an Al vacancy near the interface of Al2O3 on Al0.25Ga0.75N(0001), 4.1 Å into the Al0.25Ga0.75N from interface 2, the N face, (000-1), of Al0.25Ga0.75N against Al2O3, at a site bonded to 4 N, Fermi level at the VBM of Al0.25Ga0.75N, against fcc Al by r²SCAN (remark: one site in one model; the defect moves or rebonds away from this site; not checked against measurements) → formation energy (charge +3) 8.56 eV, formation energy (charge +2) 9.06 eV
I-precovered Mo(110) (6.2 I per nm²) with adsorbed HCO, 1.12 nm² cell by optB88-vdW//rev-vdW-DF2 (remark: the same calculation in rev-vdW-DF2 missed its lab check on clean surfaces) → formation energy (against CH4(g), H2O(g) and H2(g)) 0.91 eV, change in adsorption energy from the clean surface (positive if weaker) 0.75 eV